Computed values

We ran PBEsol on the band of the Hf-O stretch of OH bonded to Hf (one mode per cell) at the reacting site before the step O-HfCl2(OH)* + H2O → O-HfCl(OH)2* + HCl (earlier: HfCl4 binds at O-H and loses Cl as HCl, then H2O replaces the grafted group's Cl with OH, releasing HCl) on OH-terminated α-cristobalite SiO<sub>2</sub>(101) with 4.9 single Si-OH groups per nm² (cell covering 1.6 square nanometres) (remark: not checked against measurements; less sure, as it couples to atoms that were held; rough, from few k-points) and found that its infrared intensity per cell, sum of the two in-plane polarizations is 210 km/mol.